Compound & Case & Method & Remark & d$_{TS}$(Si–C) of the bond cleaved in the reaction [Å] & Lower bound on ν$_{imag}$ of the transition state [cm^-1] \\
\hline
clean (110) surface of molybdenum & reaction C12H28NSi* → CH2* + C11H26NSi* at a full inhibitor layer of (dimethylamino)dimethyl(octyl)silane (bound by SiMe2(nOct)(NMe2) → SiC12H28N* + ½ H2; 2.6 per nm²), 1.54 nm² cell & r²SCAN+rVV10 & an unconfirmed saddle & 2.02 & 130 \\